Calculated properties

* dysprosium iridium silicide DyIr₂Si₂ (I4/mmm, #139): DFT (r2SCAN) average Bader volume of Dy 15.4 Å3, average Bader volume of Ir 21.3 Å3, average Bader volume of Si 11.8 Å3
* C₂H₆TeI₂ (C2/c, #15): r2SCAN+rVV10 average Bader volume of C 12.2 Å3, average Bader volume of H 7.0 Å3, average Bader volume of Te 25.4 Å3, average Bader volume of I 52.0 Å3
* tantalum nickel selenide Ta₂Ni₃Se₈ (Pbam, #55): DFT (r2SCAN) average Bader volume of Ni 12.3 Å3, average Bader volume of Ta 13.0 Å3, average Bader volume of Se 27.1 Å3
* Rh3Cu7 (C2/m): DFT (r2SCAN) average Bader volume of Rh 15.3 Å3, average Bader volume of Cu 11.0 Å3
* calcium silver fluoride CaAg₆F₈ (R-3, #148): DFT (r2SCAN) average Bader volume of Ag 18.0 Å3, average Bader volume of Ca 11.3 Å3, average Bader volume of F 12.4 Å3
* Ag₄IBrCl₂ (I-4, #82): r2SCAN+rVV10 average Bader volume of Ag 24.4 Å3, average Bader volume of I 42.7 Å3, average Bader volume of Br 34.2 Å3, average Bader volume of Cl 28.2 Å3
* yttrium phosphide Y₃P (Pnma, #62): r2SCAN+rVV10 average Bader volume of Y 24.8 Å3, average Bader volume of P 31.1 Å3
* intermetallic Mg₄PdGa (I422, #97): DFT (r2SCAN) average Bader volume of Mg 10.2 Å3, average Bader volume of Pd 39.1 Å3, average Bader volume of Ga 35.0 Å3
* barium gold telluride Ba₂AuTe₃ (Cmcm, #63): r2SCAN+rVV10 average Bader volume of Ba 28.8 Å3, average Bader volume of Au 27.8 Å3, average Bader volume of Te 43.8 Å3
* ZrPd2Pt8 (C2/m): DFT (r2SCAN) average Bader volume of Zr 11.0 Å3, average Bader volume of Pd 14.3 Å3, average Bader volume of Pt 16.5 Å3
* sodium yttrium rhenium nitride Na₂YReN₄ (I2₁2₁2₁, #24): DFT (r2SCAN) average Bader volume of Na 8.6 Å3, average Bader volume of Y 13.5 Å3, average Bader volume of Re 12.7 Å3, average Bader volume of N 17.9 Å3
* europium boride EuB₆ (Pm-3m, #221): DFT (r2SCAN) average Bader volume of Eu 17.8 Å3, average Bader volume of B 9.0 Å3
* Na2WTe4O12 (C2/c): DFT (r2SCAN) average Bader volume of Na 8.5 Å3, average Bader volume of W 9.1 Å3, average Bader volume of Te 17.0 Å3, average Bader volume of O 14.9 Å3
* Y₆C₄Te (Cmcm, #63): DFT (r2SCAN) average Bader volume of Y 15.7 Å3, average Bader volume of C 21.5 Å3, average Bader volume of Te 38.0 Å3
* RaAl2As2O7 (R32): DFT (r2SCAN) average Bader volume of Ra 29.9 Å3, average Bader volume of Al 3.5 Å3, average Bader volume of As 20.4 Å3, average Bader volume of O 17.7 Å3
* barium strontium zinc sulfide BaSrZnS₃ (Pnma, #62): r2SCAN+rVV10 average Bader volume of Ba 26.3 Å3, average Bader volume of Sr 18.6 Å3, average Bader volume of Zn 13.0 Å3, average Bader volume of S 30.3 Å3